reaction Ru(C2H5)Cp(CO)2* → Ru(C2H5)Cp(CO)* + CO* on Ru(10-11) / harmonic transition-state theory on RPBE//rev-vdW-DF2 (remark: the saddle is mainly another motion than the bond's breaking) / log₁₀ of the forward rate constant k_f (s⁻¹) at 200 °C 11.4 / log₁₀ of the forward rate constant k_f (s⁻¹) at 300 °C 11.6 / log₁₀ of the forward rate constant k_f (s⁻¹) at 400 °C 11.8 / log10 of the reactive sticking probability at 300 °C -2.1
elementary step BH₂OC(CH₃)(CHC(CH₃)(O))(ads) → acac(ads) + BH₂(ads) on the Ir(211) surface, acac: acetylacetonate / harmonic transition-state theory on rev-vdW-DF2 (remark: this method missed its lab check on barriers; a bond is so stretched that an adsorbate may be little more than its pieces; the barrier may be far too high, as the path may not begin at the reactant's lowest pose; the saddle is mainly another motion than the bond's breaking; further bonds break past the saddle) / log₁₀ of the forward rate constant k_f (s⁻¹) at 200 °C 4.5 / log₁₀ of the forward rate constant k_f (s⁻¹) at 300 °C 5.9 / log₁₀ of the forward rate constant k_f (s⁻¹) at 400 °C 6.8
dissociation of adsorbed SiI₂ into SiI* and I* on Si-terminated Mo₃Si(110) / harmonic transition-state theory on r²SCAN+rVV10//rev-vdW-DF2 (remark: the same calculation in rev-vdW-DF2 missed its lab check on barriers; no saddle, and the path may rise further) / log₁₀ of the forward rate constant k_f (s⁻¹) at 200 °C 11.9 / log₁₀ of the forward rate constant k_f (s⁻¹) at 300 °C 11.9 / log₁₀ of the forward rate constant k_f (s⁻¹) at 400 °C 12.0 / base-10 logarithm of the per-site reverse rate constant in s⁻¹ at 300 °C and unit coverages 10.6 / log10 of the reactive sticking probability at 300 °C 0.0
reaction Mo((CH3)3CN)2(N(CH3)2)2* → Mo((CH3)3CN)2(CH3NCH2)(N(CH3)2)* + H* on Mo(110) precovered with 4.6 H per nm², surface cell area 1.75 nm² / harmonic transition-state theory on RPBE//rev-vdW-DF2 (remark: may be too fast, as any rise to the separated fragments isn't counted) / log₁₀ of the forward rate constant k_f (s⁻¹) at 200 °C 9.7 / log₁₀ of the forward rate constant k_f (s⁻¹) at 300 °C 10.3 / log₁₀ of the forward rate constant k_f (s⁻¹) at 400 °C 10.7 / common logarithm of the reaction probability per surface collision from the gas phase at 300 °C, layer blocking not included -10.6
elementary step CH₃N(C)CHCN(CH)CH₃* + O* → CH₃N(C)CHCN(C)CH₃* + OH* on Co(0001) / harmonic transition-state theory on RPBE//rev-vdW-DF2 / log₁₀(k_1/s⁻¹), forward step, per site with θ = 1 for each adsorbed reactant, T = 200 °C 1.2 / log₁₀(k_1/s⁻¹), forward step, per site with θ = 1 for each adsorbed reactant, T = 300 °C 3.3 / log₁₀(k_1/s⁻¹), forward step, per site with θ = 1 for each adsorbed reactant, T = 400 °C 4.7 / base-10 logarithm of the per-site reverse rate constant in s⁻¹ at 300 °C and unit coverages 2.4
SiF₃_ads → SiF₂_ads + F_ads on silicon-terminated tetragonal MoSi₂(112) / harmonic transition-state theory on rev-vdW-DF2 (remark: this method missed its lab check on barriers) / log₁₀ of the forward rate constant k_f (s⁻¹) at 200 °C 8.3 / log₁₀ of the forward rate constant k_f (s⁻¹) at 300 °C 9.0 / log₁₀ of the forward rate constant k_f (s⁻¹) at 400 °C 9.5 / base-10 logarithm of the per-site reverse rate constant in s⁻¹ at 300 °C and unit coverages 9.3
dissociation of MoO(HCl)(NH₂)Cl* into MoO(NH₂)Cl* and HCl* on Mo/N-terminated β-Mo₂N(001) / harmonic transition-state theory on RPBE//rev-vdW-DF2 / log₁₀ of the forward rate constant k_f (s⁻¹) at 200 °C 9.7 / log₁₀ of the forward rate constant k_f (s⁻¹) at 300 °C 10.2 / log₁₀ of the forward rate constant k_f (s⁻¹) at 400 °C 10.5 / base-10 logarithm of the per-site reverse rate constant in s⁻¹ at 300 °C and unit coverages 9.0
the reaction C2H6* → C2H5* + H* on Si-terminated C54-TiSi2(111) / harmonic transition-state theory on RPBE//rev-vdW-DF2 (remark: the reactant is unbound in this method, so this means little) / log₁₀ of the forward rate constant k_f (s⁻¹) at 200 °C -6.1 / log₁₀ of the forward rate constant k_f (s⁻¹) at 300 °C -3.2 / log₁₀ of the forward rate constant k_f (s⁻¹) at 400 °C -1.1
CH₃CH₂OH* dissociation to CH₂CH₂OH* + H* at the (111) surface of rhodium / harmonic transition-state theory on rev-vdW-DF2 (remark: this method missed its lab check on barriers) / log₁₀ of the forward rate constant k_f (s⁻¹) at 200 °C 6.5 / log₁₀ of the forward rate constant k_f (s⁻¹) at 300 °C 7.5 / log₁₀ of the forward rate constant k_f (s⁻¹) at 400 °C 8.1 / base-10 logarithm of the per-site reverse rate constant in s⁻¹ at 300 °C and unit coverages 7.3 / log10 of the reactive sticking probability at 300 °C -2.6
dissociation of SiH₂N(C(CH₃)(NCH₃))(CH₃)* into Me-amd* and SiH₂* on Si-terminated CoSi₂(111), Me-amd: N,N'-dimethylacetamidinate / harmonic transition-state theory on rev-vdW-DF2 (remark: this method missed its lab check on barriers) / log₁₀ of the forward rate constant k_f (s⁻¹) at 200 °C 4.7 / log₁₀ of the forward rate constant k_f (s⁻¹) at 300 °C 6.1 / log₁₀ of the forward rate constant k_f (s⁻¹) at 400 °C 7.0 / base-10 logarithm of the per-site reverse rate constant in s⁻¹ at 300 °C and unit coverages 7.6
the reaction CH3CH2CH3* → CH3CHCH3* + H* on Al-terminated γ-TiAl(110) / harmonic transition-state theory on RPBE//rev-vdW-DF2 (remark: the reactant is unbound in this method, so this means little) / log₁₀ of the forward rate constant k_f (s⁻¹) at 200 °C -6.0 / log₁₀ of the forward rate constant k_f (s⁻¹) at 300 °C -2.9 / log₁₀ of the forward rate constant k_f (s⁻¹) at 400 °C -0.7